Simulation summary

We ran r2SCAN meta-GGA on the (3-2-12) surface of LaOs3IrSb12 (R-3) and found that its surface formation energy is 1.3 J m-2.

We ran r2SCAN meta-GGA on the (110) face of tetragonal ScCuSi₂As₄ (I4̄, tetragonal) and found that its surface formation energy is 0.7 J m-2.

When the (303̄1) face of hexagonal ordered Hf₀.₂₅Ti₀.₇₅ (P6₃/mmc, hexagonal) is calculated with r2SCAN meta-GGA, the surface formation energy is 2.1 J m-2.

When the (101̄2) face of hexagonal AcZnIn (P6₃mc, hexagonal) is calculated with r²SCAN+rVV10, the surface formation energy is 1.0 J m-2.

When the (210) surface of Cu2Al2Te3Se (C2) is calculated with r²SCAN+rVV10, the surface formation energy is 0.6 J m-2.

We ran r2SCAN meta-GGA on the (010) face of orthorhombic CaIn₄Pb₅ (Cmmm, orthorhombic) and found that its surface formation energy is 0.3 J m-2.

We ran r2SCAN meta-GGA on the (100) surface of SrMo4O8 (P-1) and found that its surface formation energy is 1.4 J m-2.

When the (101̄2) face of hexagonal ScMoC₂ (P6₃/mmc, hexagonal) is calculated with r2SCAN meta-GGA, the surface formation energy is 2.0 J m-2.

We ran DFT (PBEsol) on the (0001) face of hexagonal LiMg₆B₂ (P6̄m2, hexagonal) and found that its surface formation energy is 0.4 J m-2.

When the (211) face of tetragonal CdGa₂SnP₄ (P4̄2m, tetragonal) is calculated with r²SCAN+rVV10, the surface formation energy is 1.0 J m-2.

When the (101) surface of Mg2Ti3Rh2AuIn3 (I-4m2) is calculated with r2SCAN meta-GGA (remark: may be polar), the surface formation energy is 1.4 J m-2.

When the (001) face of triclinic CsGaSBr₂ (P1̄, triclinic) is calculated with r2SCAN meta-GGA, the surface formation energy is 0.1 J m-2.

We ran r2SCAN meta-GGA on the (012) face of monoclinic Al₂Zr₅O₁₃ (P2/m, monoclinic) (remark: perhaps lowered by a distortion) and found that its surface formation energy is 0.8 J m-2.

When the (001) face of tetragonal BaPt₂Be₂ (I4/mmm, tetragonal) is calculated with r2SCAN meta-GGA, the surface formation energy is 0.8 J m-2.

We ran r2SCAN meta-GGA on the (201) face of tetragonal FeGa (P4/mmm, tetragonal) and found that its surface formation energy is 1.4 J m-2.

We ran r²SCAN+rVV10 on the (31-1) surface of Tm5S7 (C2/m) and found that its surface formation energy is 0.9 J m-2.